Simulation summary

When GaCa2Si3 in Pmm2 is calculated with HISS+SOC, the DOS within ~0.2 eV of EF is 0.327 states/eV per atom. We ran r²SCAN on Pt3Ag in C2/m and found that its DOS within ~0.4 eV of EF is 1.037 states/eV per atom. When titanium trialuminide in I4/mmm (lattice fixed to that of CrAl3) is calculated with PBEsol, the DOS within ~0.4 eV of EF is 0.490 states/eV per atom and the Γ-point frequency of the computational cell's topmost phonon branch is 410.5 1/cm. When SrAl2C2 in P-3m1 is calculated with PBEsol, the εs is 23. When AlSiCN in P3m1 (+2.4% biaxial strain parallel to (0001)) is calculated with r2SCAN50, the computed min. direct gap is 7.860 eV. When Y4Si3GeO14 in Pm is calculated with LDA (remark: doubtful: it includes the strain energy of another functional's geometry), the energy of mixing ΔE_mix (reference states: Y2Si2O7 and Y2Ge2O7, both in space group P21/m) is 3.567 meV/atom. We ran PBEsol+D3(BJ) on RbCsH2Cl4 in I422 and found that its elastic Debye temperature θD is 180.4 K. When Ga2Fe2Rh3Co in Fmmm is calculated with r²SCAN, the average distance from Rh to its 8 nearest neighbors is 2.571 Å. When RbErTe2 in R-3m (on the lattice of KErTe2) is calculated with LDA, the magnetization M is 0.7 Bohr magnetons per atom. We ran MACE-MPA-0 (machine-learned potential) on Al2Ca2Se5 in Ima2 and found that its volume per atom is 25 Å3/atom. We ran PBEsol on SnMgAs2 in Pna2_1 and found that its average electron effective mass is 0.06 m_0. We ran GW (G0W0 from PBE) on rock-salt cesium fluoride (+2.25% biaxial strain parallel to (001)) and found that its computed min. direct gap is 8.328 eV. We ran PET-OMat-S (machine-learned potential) on Sn3In5Au2 in P1 and found that its VRH shear modulus G is 10.00 GPa, its E_Hill is 27.95 GPa, its Γ-point frequency of the computational cell's topmost phonon branch is 131.1 1/cm, its energy of mixing ΔE_mix (reference states: AuSn4 and AuIn4, both in space group Ccce) is -4.851 meV/atom, its VRH Poisson's ratio is 0.398 and its longitudinal wave speed cL in a polycrystal is 2.635 km s⁻¹. When CaCsAs in P4/nmm is calculated with PBEsol, the ΔEf is -0.9 eV/atom. When Zn2AuLaGe in Fmm2 is calculated with PBEsol, the volume per atom is 20 Å3/atom. When Ca2Pd2In in Immm is calculated with optB88-vdW (remark: doubtful: it includes the strain energy of another functional's geometry), the ΔEf is -0.8 eV/atom.